{"compound": "Si at the (11-21)[1-100] symmetric tilt grain boundary in hcp Ru", "system": "one solute atom per 0.84 nm²", "method": "r2SCAN meta-GGA", "remark": "this method missed its lab check", "impurity segregation energy from substitutional solution in bulk ruthenium, energetically most favourable site (negative if bound) [eV]": -0.76}